Calculated properties

HSE06 with spin–orbit coupling gives hole-type charge carriers in LaF3 (lanthanum fluoride) in Pmmn, #59 a highest power factor over relaxation time (300 K) of 12 ×10¹⁰ W/(m K² s), a highest power factor over relaxation time (600 K) of 27 ×10¹⁰ W/(m K² s) and a highest power factor over relaxation time (900 K) of 36 ×10¹⁰ W/(m K² s).
HSE06 with spin–orbit coupling gives mobile electrons in Ga4Sb3As in I-42m, #121 a highest power factor over relaxation time (300 K) of 5.7 ×10¹⁰ W/(m K² s), a highest power factor over relaxation time (600 K) of 25 ×10¹⁰ W/(m K² s) and a highest power factor over relaxation time (900 K) of 57 ×10¹⁰ W/(m K² s).